DFT results

At the HSE06-D3(BJ)//r2SCAN+rVV10 level, the reaction O-SiMe3* + Sn(NMe2)4 → O-Sn(NMe2)3* + SiMe3(NMe2) (inhibitor's displacement; following O-H* + SiMe3(NMe2) → O-SiMe3* + HNMe2; the grafted Si is bonded to one O of the surface) on OH-terminated α-cristobalite SiO2(101), 4.9 single SiOH/nm² (1.63 nm² cell) (remark: not checked against measurements; a lower path may exist) shows an E_a from the adsorbed state of 2.51 eV, a transition-state energy relative to the separated reactants of 1.16 eV and a reverse activation energy from the adsorbed products of 1.19 eV.
According to HSE06-D3(BJ)//r2SCAN+rVV10 with a ωB97M-V cluster correction, the etch step (*N)2(*NH)SiF + HF(g) → (*N)2SiF2···*NH2 (HF adding across the Si-N back bond (to *NH); biaxially strained by +2%) on NH2/NH-terminated β-Si3N4(0001) (6.0 NH2/nm², 6.0 NH/nm²) (1.56 nm² cell) (remark: r2SCAN+rVV10 missed its lab check on barriers) has an E_a (from the adsorbed state) of 1.11 eV, a transition-state energy relative to the separated reactants of 0.65 eV and an E_a (reverse) of 0.44 eV.
According to ωB97M-V//r2SCAN+rVV10, the reaction Si-H* + aniline → Si-NHPh* + H2 on Si(100)-(2×1), with one H on each dimer atom (1.18 nm² cell) (remark: r2SCAN+rVV10 missed its lab check on barriers; a lower path may exist) has an activation barrier relative to the adsorbed state of 1.80 eV and a transition-state energy relative to the separated reactants of 1.33 eV.
According to rev-vdW-DF2//r2SCAN+rVV10, the reaction SiH2* → SiH* + H* (decomposition of an adsorbed fragment; the group's H moves to a surface Ge atom that is two bonds from its site) bridging the two atoms of one dimer (Ge and Ge) on otherwise clean Si(001)-2×1, with its top layer of Ge (2.36 nm² cell) (remark: r2SCAN+rVV10 missed its lab check on barriers; the path was followed in a higher electronic state) has a reaction barrier of 1.27 eV and an energy barrier of the reverse step of 0.62 eV.
According to ωB97M-V//r2SCAN+rVV10, the ligand transfer F* + AlCl(CH3)2 → CH3* + AlFCl(CH3), which hands CH3 to a top Al atom (originally bonded to 3 O and 3 F) on fluorinated (0001)-oriented alpha-phase Al2O3, fluorine areal density 15.3×10¹⁴ cm⁻² (1.37 nm² cell) (remark: r2SCAN+rVV10 missed its lab check on barriers; a surface atom is also pulled from its site) has an E_a from the adsorbed state of 1.68 eV, a transition-state energy relative to the separated reactants of 1.26 eV and a reverse activation energy from the adsorbed products of 0.79 eV.
At the HSE06-D3(BJ)//r2SCAN+rVV10 level, the etch step *HfF4 + HF(g) → *HfF4-F + H (on 1 O) (HF splitting its H-F bond) on a-HfO2 with 6.7 F/nm² (at a site where one Hf atom starts bonded to O at 1.96, O at 2.03, O at 2.03, F at 2.16, F at 2.18, F at 2.25, F at 2.43 Å, 1.19 nm² cell) (remark: not checked against measurements; a barrierless path may exist; a higher saddle may lie on the way; one patch of a glass that a learned potential made; one site of one small amorphous model; the saddle covers only a later part of the step; the surface is metastable, as it has a lower form) shows an E_a from the adsorbed state of 0.38 eV and a transition-state energy relative to the separated reactants of -0.69 eV.